Calculated properties

RbMgSb [P4/nmm], at 1 GPa by LDA (remark: doubtful) => static permittivity 11.6
ZrPt2S4Se2 [Cm, no. 8] by SCAN (remark: doubtful: it includes the strain energy of another functional's geometry) => energy of formation -0.89 eV/atom
Hf3ZnCd2Ga6 [C2/m, no. 12] by r2SCAN => mean distance from Zn to its 12 nearest neighbours 2.879 Å, mean distance from Cd to its 12 nearest neighbours 2.923 Å
YTaAs [I4/mmm, no. 139], +1.5% biaxial strain in the (001) plane by HSE06 => lowest optical phonon at the zone centre (negative if imaginary) 120.0 cm⁻¹
NaLi2AuI4 [I-42m, no. 121] by r2SCAN (remark: doubtful: two programs disagree under PBEsol) => lattice constant c 13.07 Å
IrPS [P213] by MACE-MPA-0 (machine-learned potential) => volume 15.6 Å³/atom
HfV2MoO6 [R3] by r2SCAN (remark: doubtful) => largest spin moment on one atom 2.003 μB
EuOH [R-3m, no. 166], -3% biaxial strain in the (0001) plane by PET-OMat-S (machine-learned potential) => lowest optical phonon at the zone centre (negative if imaginary) 92.29 cm⁻¹
BaLaZn2Ge2 [P-3m1, no. 164], on the lattice of BaLaZn2Si2 by vdW-DF => density of states within about 0.2 eV of the Fermi level 0.498 states/eV per atom
RuIn3 [P4_2/mnm, no. 136] by r2SCAN+D3(BJ)-ATM => calculated band gap 0.37 eV
Sc6Ga2N [Fm-3m, no. 225] by HSEsol => density of states within about 0.2 eV of the Fermi level 0.712 states/eV per atom
BaNiZnBr6 [P312, no. 149] by WC => volume 29.9 Å³/atom